{"compound": "fluorinated silica glass (SiOF) at 7 at.% F (simulated as Si₃₆F₈O₆₈)", "system": "reaction Si-F + HF → Si-F + HF of one molecule with one Si-F bond, at one 1.59 Å bond picked for a low product, with the attacked Si bonded to 1 F and 3 O, and the leaving F to 1 Si, with the molecule beside it, before it reacts", "method": "r2SCAN+rVV10", "remark": "the glass is a bond-switching model", "distance of the departing fluorine atom from the attacked silicon atom [Å]": 1.62, "distance between the attacked Si and the F of the molecule [Å]": 4.20, "r(F_mol···H_transferred) [Å]": 0.94, "internuclear distance r from the migrating H to the leaving-group F [Å]": 1.66}